{"compound": "triclinic C₂₆H₂₈CdN₄O₈", "space_group": "P-1", "system": "(010) slab, H termination above half a plane of H, CH, C₂ON, CH (out of CH₂), H (out of CH₂), C, C, C, C, H, half a plane of H, CN and H, from the bulk band edges", "method": "r²SCAN+rVV10", "ionization potential [eV]": 4.60}
{"compound": "triclinic Ag₂CaF₆", "space_group": "P-1", "system": "(011) slab, F termination above 2 F, from the bulk band edges", "method": "HSE06", "ionization potential [eV]": 8.97}
{"compound": "trigonal IrNiF₆", "space_group": "P-31c", "system": "(10-10) slab, NiF₄ termination above Ir₂F₄, from the bulk band edges", "method": "r²SCAN", "ionization potential [eV]": 6.77}
{"compound": "monoclinic KDy(C₂O₄)(SO₄)·H₂O", "space_group": "P2₁/c", "system": "(001) slab, O termination above 2 H (out of DyH₂), O, S, 2 O, O, Dy (out of DyH₂) and O, from the bulk band edges", "method": "r²SCAN+rVV10", "remark": "4f levels left out", "ionization potential [eV]": 8.01}
{"compound": "CaB₂O₄(II)", "system": "(100) slab, CaO (out of CaO₃) termination above B, 2 O (out of CaO₃), B₂O₂ and CaO₃, from the bulk band edges", "method": "HSE06", "remark": "The electron affinity lies outside the usual range, so it may be wrong", "ionization potential [eV]": 4.27}
{"compound": "orthorhombic Bi₂Co₂NbSc", "space_group": "Pmn2₁", "system": "(001) slab, half a plane of Co termination above ScBi, from the bulk band edges", "method": "r²SCAN", "ionization potential [eV]": 3.96}
{"compound": "Ba2MgSi2O7", "space_group": "C2/c", "system": "(001) surface, ending in Ba over O, from the bulk band edges", "method": "HSE06", "ionization potential [eV]": 7.18}
{"compound": "LuAlO3", "space_group": "Imma", "system": "(130) surface, ending in half a plane of LuO over O, from the bulk band edges", "method": "HSE06", "ionization potential [eV]": 6.84}
{"compound": "clinopyroxene MgCaGe₂O₆", "system": "(010) slab, 2 O termination above Ca, from the bulk band edges", "method": "HSE06", "ionization potential [eV]": 8.49}
{"compound": "monoclinic CsSb₂F₇", "space_group": "C2/c", "system": "(100) slab, half a plane of Cs termination above F, from the bulk band edges", "method": "r²SCAN", "ionization potential [eV]": 5.10}
{"compound": "HgZnS2", "space_group": "P-4m2", "system": "(112) surface, ending in S over HgZn, from the bulk band edges", "method": "r²SCAN", "ionization potential [eV]": 5.88}
{"compound": "tetragonal ordered In₀.₅Ga₀.₅As", "space_group": "I-42d", "system": "(101) slab, half a plane of As termination above Ga, from the bulk band edges", "method": "HSE06", "ionization potential [eV]": 4.90}
{"compound": "monoclinic RbVO₂(SeO₄)·3H₂O", "space_group": "P2₁", "system": "(100) slab, O (out of OSe) termination above H (out of OH), O (out of OH), O, Se (out of OSe) and H, from the bulk band edges", "method": "r²SCAN", "ionization potential [eV]": 7.82}
{"compound": "orthorhombic ordered Mg₀.₅Zn₀.₅O", "space_group": "Pna2₁", "system": "(110) slab, ZnO termination above ZnO, from the bulk band edges", "method": "r²SCAN", "ionization potential [eV]": 6.78}
{"compound": "beta-SrCN2", "space_group": "R-3m", "system": "(01-12) surface, ending in N over SrC, from the bulk band edges", "method": "HSE06", "ionization potential [eV]": 5.18}
{"compound": "orthorhombic Sc₂GeS₄", "space_group": "Pnma", "system": "(001) slab, S termination above Ge, from the bulk band edges", "method": "r²SCAN", "ionization potential [eV]": 5.89}
{"compound": "brannerite-type V₂ZnO₆", "space_group": "C2/m", "system": "(100) slab, half a plane of Zn termination above O, from the bulk band edges", "method": "r²SCAN", "ionization potential [eV]": 7.67}
{"compound": "β-BeO", "system": "(110) slab, half a plane of Be₂O₂ termination above Be, from the bulk band edges", "method": "r²SCAN", "ionization potential [eV]": 7.53}
{"compound": "monoclinic SnCdCu₂Te₃S", "space_group": "Cm", "system": "(11-1) slab, Te termination above Sn, from the bulk band edges", "method": "HSE06", "ionization potential [eV]": 5.14}
{"compound": "tetragonal BeMgTe₂", "space_group": "I-42d", "system": "(101) slab, half a plane of Te termination above Mg, from the bulk band edges", "method": "HSE06", "ionization potential [eV]": 5.95}
{"compound": "orthorhombic Al₂BaO₄", "space_group": "P2₁2₁2₁", "system": "(010) slab, Ba₂O₂ termination above 2 Al, from the bulk band edges", "method": "HSE06", "ionization potential [eV]": 5.94}
{"compound": "MgNb2S4", "space_group": "Pnnm", "system": "(100) surface, ending in 2 S over MgNb2, from the bulk band edges", "method": "r²SCAN", "ionization potential [eV]": 4.80}
{"compound": "Te2SO7", "space_group": "Pmn21", "system": "(010) surface, ending in O over S (out of SO2), 2 O (out of SO2), O and 2 Te, from the bulk band edges", "method": "r²SCAN+rVV10", "ionization potential [eV]": 8.79}
{"compound": "trigonal VTa₂Ba₃O₉", "space_group": "P-3m1", "system": "(01-11) slab, Ta₂VO₆ termination above Ba₃O₃, from the bulk band edges", "method": "HSE06", "remark": "The ionisation energy lies outside the usual range, so it may be wrong", "ionization potential [eV]": 4.04}